DFT results

At the DFT (r2SCAN) level, In4GeS3 (I4/mmm) shows a shear modulus of 34 GPa and a Young's modulus of 88 GPa.
According to r2SCAN+rVV10, Hg3BeTe4 (P-43m) has a shear modulus of 17 GPa and a Young's modulus of 46 GPa.
According to r2SCAN+U, Ca2VO4 (Pbam) has a shear modulus of 80 GPa and a Young's modulus of 203 GPa.
At the r2SCAN+rVV10 level, MgB2O4 (C2/c) shows a shear modulus of 108 GPa and a Young's modulus of 269 GPa.
At the r2SCAN+U level, K2CeMnO4 (P2/m) shows a shear modulus of 40 GPa and a Young's modulus of 102 GPa.
According to DFT (r2SCAN), Zr3Cu3C (Fd-3m) has a shear modulus of 74 GPa and a Young's modulus of 192 GPa.
At the DFT (r2SCAN) level, Ca3ZrSi2O9 (P21/c) shows a shear modulus of 58 GPa and a Young's modulus of 148 GPa.
According to r2SCAN+rVV10, ordered InAs0.75P0.25 (P-43m) has a shear modulus of 30 GPa and a Young's modulus of 77 GPa.